Calculated properties

compound	space group	case	method	remark	result
wurtzite AlN	P63mc	Ca on Al's site next to Hf on Al's site, charge +1, spin 1/2, about C1 symmetry, nucleus: Ca with 5 N at 2.16 to 2.76 Å, part of the defect, 2.19 Å from the atom with the most spin	r2SCAN on HSE06 geometries	-	site spin magnetisation (Voronoi-cell integration) 0.047 electrons
wurtzite GaN	P63mc	Ca_Ga center, charge +1, spin 1, about Cs symmetry, nucleus: Ga with 4 N at 1.94 to 1.95 Å, 4.68 Å from the atom with the most spin, mean of 2 alike	r2SCAN on HSE06 geometries	-	site spin magnetisation (Voronoi-cell integration) 0.002 electrons
cubic Y2O3	Ia-3	Sb on Y's site, charge +1, spin 1/2, on the Y site with 6 O at a mean 2.28 Å, about C3 symmetry, nucleus: Y with 6 O at 2.24 to 2.33 Å, 4.01 Å from the atom with the most spin, mean of 3 alike	DD-PBE0 on HSE06 geometries	this charge is never the stable one	site spin magnetisation (Voronoi-cell integration) 0.003 electrons
diamond-cubic Ge	Fd-3m	Sn on Ge's site next to interstitial H, at the measured lattice, charge 0, spin 1/2, about C3v symmetry, nucleus: Sn with 4 Ge at 2.60 to 2.84 Å, part of the defect and with the most spin	r2SCAN on HSE06 geometries	this charge is never the stable one; sensitive to the k-mesh	site spin magnetisation (Voronoi-cell integration) 0.263 electrons
baddeleyite-type HfO2	-	Se_O center, charge +1, spin 1/2, on the O site with 3 Hf at a mean 2.08 Å, about C1 symmetry, nucleus: Hf with 6 O at 2.04 to 2.27 Å and 1 Se at 2.52 Å, 2.52 Å from the atom with the most spin	DD-PBE0 on HSE06 geometries	this charge is never the stable one	site spin magnetisation (Voronoi-cell integration) 0.029 electrons
rutile O2Sn	P42/mnm	Ga_Sn–Al_Sn pair, charge -1, spin 1/2, about Cs symmetry, nucleus: Sn with 6 O at 2.06 to 2.09 Å, 4.75 Å from the atom with the most spin	PBEsol on HSE06 geometries	-	site spin magnetisation (Voronoi-cell integration) -0.001 electrons
hafnon (HfO4Si)	-	Ti_Hf–Si_Hf pair, charge -1, spin 1/2, about Cs symmetry, nucleus: Si with 4 O at 1.63 to 1.65 Å, 3.12 Å from the atom with the most spin	DD-PBE0 on HSE06 geometries	-	site spin magnetisation (Voronoi-cell integration) 0.001 electrons
c-Si	-	Cr_i–Au_Si pair, charge +1, spin 1, about C3v symmetry, nucleus: Au with 4 Si at 2.36 to 2.49 Å and 1 Cr at 2.59 Å, part of the defect, 2.59 Å from the atom with the most spin	HSE06	may be spin-contaminated	site spin magnetisation (Voronoi-cell integration) -0.333 electrons; s-orbital spin population in the atom's PAW sphere -0.007 electrons; p-orbital spin population in the atom's PAW sphere -0.172 electrons; integrated d spin density inside the atomic PAW sphere -0.046 electrons
3C-GaP	-	Ge_P center, charge 0, spin 1/2, about C1 symmetry, nucleus: Ge with 4 Ga at 2.38 to 2.52 Å, part of the defect and with the most spin	r2SCAN on HSE06 geometries	sensitive to the k-mesh	site spin magnetisation (Voronoi-cell integration) 0.215 electrons
monoclinic ZrO2	P21/c	Nb on Zr's site next to Si on Zr's site, charge -1, spin 1, about C1 symmetry, nucleus: Si with 4 O at 1.65 to 1.69 Å, part of the defect, 3.6 Å from the atom with the most spin	DD-PBE0 on HSE06 geometries	-	site spin magnetisation (Voronoi-cell integration) 0.008 electrons
4H-CSi	P63mc	Sc_Si–P_Si pair, 4H polytype, charge +1, spin 1/2, on the quasi-cubic site of Si and the quasi-cubic site of Si, about C1 symmetry, nucleus: Si with 4 C at 1.86 to 1.88 Å, 1.86 Å from the atom with the most spin	HSE06	-	site spin magnetisation (Voronoi-cell integration) -0.001 electrons; s-orbital spin population in the atom's PAW sphere -0.003 electrons; p-orbital spin population in the atom's PAW sphere -0.005 electrons; integrated d spin density inside the atomic PAW sphere 0.008 electrons
α-Al2O3	R-3c	C on O's site next to C on O's site, charge +1, spin 1/2, about C1 symmetry, nucleus: Al with 5 O at 1.86 to 1.98 Å and 1 C at 2.04 Å, 2.04 Å from the atom with the most spin	PBEsol on HSE06 geometries	-	site spin magnetisation (Voronoi-cell integration) 0.034 electrons
zinc-blende SiGe	F-43m	Ni on Si's site, an ordered alloy, charge +1, spin 1/2, about C3v symmetry, nucleus: Ge with 1 Ni at 2.31 Å and 3 Si at 2.41 Å, 2.31 Å from the atom with the most spin	HSE06	sensitive to the k-mesh	site spin magnetisation (Voronoi-cell integration) 0.172 electrons; s-orbital spin population in the atom's PAW sphere 0.021 electrons; p-orbital spin population in the atom's PAW sphere 0.083 electrons; integrated d spin density inside the atomic PAW sphere -0.001 electrons
low quartz (O2Si)	-	Ga_Si–As_Si pair, charge +1, spin 1/2, about C1 symmetry, nucleus: Si with 4 O at 1.60 to 1.63 Å, 3.85 Å from the atom with the most spin	DD-PBE0 on HSE06 geometries	HSE06, which gave the structure, may spread the hole too far	site spin magnetisation (Voronoi-cell integration) 0.000 electrons
cubic BN	-	S_N–C_N pair, charge +1, spin 1/2, about Cs symmetry, nucleus: C with 4 B at 1.57 to 1.70 Å, part of the defect and with the most spin	r2SCAN on HSE06 geometries	-	site spin magnetisation (Voronoi-cell integration) 0.319 electrons
HfZrO4	Pc	W on Hf's site next to interstitial O, polar orthorhombic phase, Hf and Zr in alternate (001) planes, charge -1, spin 1/2, about C1 symmetry, nucleus: Zr with 7 O at 2.05 to 2.28 Å, 3.48 Å from the atom with the most spin	PBEsol on HSE06 geometries	-	site spin magnetisation (Voronoi-cell integration) 0.017 electrons
hexagonal La2O3	P-3m1	Zr_La–Hf_La pair, charge +1, spin 1/2, about Cs symmetry, nucleus: La with 7 O at 2.36 to 2.79 Å, 6.49 Å from the atom with the most spin, mean of 2 alike	PBEsol on HSE06 geometries	this charge is never the stable one	site spin magnetisation (Voronoi-cell integration) 0.005 electrons
C	Fd-3m	W on C's site, charge 0, spin 1, about Td symmetry, nucleus: C with 4 C at 1.52 to 1.54 Å, 5.07 Å from the atom with the most spin, mean of 12 alike	r2SCAN on HSE06 geometries	-	site spin magnetisation (Voronoi-cell integration) 0.001 electrons
rutile TiO2	P42/mnm	Y on Ti's site, charge 0, spin 1/2, about C1 symmetry, nucleus: Ti with 6 O at 1.83 to 2.11 Å, 2.11 Å from the atom with the most spin	r2SCAN on HSE06 geometries	-	site spin magnetisation (Voronoi-cell integration) -0.021 electrons
β-N4Si3	-	Re_Si center, charge +1, spin 1, about Cs symmetry, nucleus: Re with 4 N at 1.85 to 1.94 Å, part of the defect and with the most spin	HSE06	-	site spin magnetisation (Voronoi-cell integration) 1.345 electrons; s-orbital spin population in the atom's PAW sphere 0.014 electrons; p-orbital spin population in the atom's PAW sphere 0.013 electrons; integrated d spin density inside the atomic PAW sphere 1.349 electrons
β-Ga2O3	C2/m	Sn_Ga–Fe_Ga pair, charge +1, spin 5/2, on the Ga site with 6 O at a mean 2.00 Å and the Ga site with 6 O at a mean 2.00 Å, about C1 symmetry, nucleus: Fe with 6 O at 1.93 to 2.18 Å, part of the defect and with the most spin	PBEsol on HSE06 geometries	-	site spin magnetisation (Voronoi-cell integration) 4.046 electrons
tetragonal O3SrTi	-	Ag_Ti center, charge -1, spin 1, about C1 symmetry, nucleus: Ti with 6 O at 1.84 to 2.06 Å, 3.9 Å from the atom with the most spin, mean of 3 alike	DD-PBE0 on HSE06 geometries	some of the distortion may be the host's own	site spin magnetisation (Voronoi-cell integration) 0.020 electrons
sinoite (N2OSi2)	-	Sc_Si center, charge 0, spin 1/2, about C1 symmetry, nucleus: Si with 1 O at 1.61 Å and 3 N at 1.71 to 1.75 Å, 1.75 Å from the atom with the most spin	HSE06	-	site spin magnetisation (Voronoi-cell integration) -0.003 electrons; s-orbital spin population in the atom's PAW sphere -0.003 electrons; p-orbital spin population in the atom's PAW sphere -0.008 electrons; integrated d spin density inside the atomic PAW sphere 0.002 electrons